First-principles data

rev-vdW-DF2//r²SCAN+rVV10 gives the etch step (*Ge)GeH(OH)2 + HF(g) + H2O(g) → *GeH + GeHF(OH)2(g) + H2O(g) (HF breaking the last Ge-Ge back bond, with H2O as the proton's relay) on slab of Ge(111) whose top-layer atoms are each capped with one H (A_cell = 1.25 nm²) (remark: not checked against measurements) a coadsorption energy E_coads of both reactant molecules (negative = bound) of -1.12 eV, a ΔE_rxn with reactants and products at infinite separation of 0.00 eV, a relative energy of the adsorbed product state (separated reactants = 0) of -0.51 eV and a desorption energy E_des of both gas-phase products of 0.51 eV. rev-vdW-DF2//r²SCAN+rVV10 gives the etch step (*N)2(*NH)SiF + HF(g) + H2O(g) → (*N)2SiF2···*NH2 + H2O(g) (HF adding across the Si-N back bond (to *NH), with H2O as the proton's relay) on β-Si3N4(0001) with 6.0 NH2 and 6.0 NH per nm² (1.50 nm² cell) (remark: not checked against measurements) a coadsorption energy of the two molecules before reaction (negative = bound) of -1.29 eV, a ΔE (separated reactants → separated products) of 0.18 eV, a reaction energy with products still adsorbed, relative to the separated reactants of -0.38 eV and a desorption energy of the product molecule of 0.56 eV. HSE06-D3(BJ)//r²SCAN+rVV10 predicts that the etch step (*O)3SiF + HF(g) + HF(g) → (*O)2SiF2 + *OH + HF(g) (HF breaking the Si-O back bond, with a second HF as the proton's relay) on α-quartz SiO2(10-10) with 7.6 vicinal silanols per nm² (A_cell = 1.31 nm²) (remark: not checked against measurements; the reference surface relaxed to a lower form) has a coadsorption energy E_coads of both reactant molecules (negative = bound) of -1.22 eV, a ΔE_rxn with reactants and products at infinite separation of 0.21 eV, a ΔE_rxn (separated reactants → separated products, best site found) of -0.27 eV and a relative energy of the adsorbed product state (separated reactants = 0) of -0.03 eV.